DFT results

- Ac5Ta2O12 (C2/m): r2SCAN meta-GGA m<sub>e</sub>* along c 7.5 m0, electron effective mass along [010] 12 m0
- C16H14CdN6S4 (P-1): r²SCAN+rVV10 elastic modulus c<sub>45</sub> -1.8 GPa, elastic modulus c<sub>46</sub> 5.3 GPa, elastic modulus c<sub>56</sub> 2.3 GPa
- orthorhombic Cs<sub>2</sub>Te<sub>3</sub> (Cmc2<sub>1</sub>): r²SCAN+rVV10 shifted to the HSE06 gap long-wavelength refractive index 2.74, ε<sub>inf</sub> 7.53, n at 589 nm 3.31, zero-frequency electronic birefringence Δn(0) 1.044, Δn(589 nm) 1.558, direct-transition absorption onset at α = 1 × 10⁴ cm⁻¹ 1.27 eV
- tetragonal Y<sub>2</sub>ScSnC (P4/mmm): r2SCAN meta-GGA reflectivity for light of wavelength 450 nm 43 %, reflectivity for light of wavelength 550 nm 44 %, reflectivity for light of wavelength 633 nm 46 %, reflectivity for light of wavelength 650 nm 46 %
- Na2Cr2O7 (P-1): r2SCAN meta-GGA electron density-of-states effective mass 7.8 m0, effective DOS N<sub>c</sub> (T = 300 K) 5.4e+20 cm^-3, ΔE to next CB 0.02 eV, effective mass of holes 16 m0, hole DOS effective mass 11 m0, N<sub>v</sub> at 300 K 9e+20 cm^-3
- cubic CaYRu<sub>4</sub> (F-43m): r²SCAN + SOC orbital moment μ<sub>L</sub> of Y for spins parallel to the a axis -0.003 μ_B, orbital moment μ<sub>L</sub> of Ru for spins parallel to the a axis 0.049 μ_B
- tetragonal Sr<sub>2</sub>Ag<sub>4</sub>InGa<sub>3</sub> (P-4m2): r2SCAN meta-GGA imaginary part of the dielectric constant due to interband transitions at 0.5 eV 93, imaginary part of the dielectric constant due to interband transitions at 0.75 eV 43, imaginary part of the dielectric constant due to interband transitions at 1 eV 28, imaginary part of the dielectric constant due to interband transitions at 1.25 eV 23, imaginary part of the dielectric constant due to interband transitions at 1.5 eV 23, imaginary part of the dielectric constant due to interband transitions at 2 eV 11
- monoclinic LiCaMnF<sub>6</sub> (C2/c): r²SCAN+U number of electrons in occupied 3d states per Mn atom 4.7, manganese 3d band centre (filled states only, valence band top at zero) -3.90 eV, number of electrons in occupied 2p states per F atom 5.7, fluorine 2p band centre (filled states only, valence band top at zero) -3.80 eV
- tetragonal zirconium oxide (ZrO<sub>2</sub>) (P4/nbm): r2SCAN meta-GGA formation energy -3.71 eV atom⁻¹ [measured: ZrO2 (monoclinic, P21/c): formation enthalpy = -1080 kJ/mol (298 K)]
- orthorhombic VWB<sub>3</sub> (Cmcm): r2SCAN meta-GGA ħω_p (intraband, unscreened) 5.22 eV, lowest bare plasma energy over all polarisations 4.16 eV, −ε<sub>1</sub>/ε<sub>2</sub> at 633 nm 0.40, opaque-surface solar absorptance α<sub>sol</sub> 35 %, fraction of daylight transmitted by a 10-nm-thick film 25 %, width of the hyperbolic region 0.00 eV
- Na2Li3CoO4 (Pnnm): r²SCAN+U average volume per atom 10.4 Å3/atom
- La2MgCrO6 (P-1): r²SCAN+U shifted to the HSE06 gap calculated absorption onset energy minus bandgap 0.72 eV, direct-transition absorption onset at α = 10 × 10⁴ cm⁻¹ 3.49 eV, direct contribution to the absorption coefficient at 589 nm 0.00 per μm, ideal PCE at 0.5 μm absorber thickness (direct transitions only) 6.7 %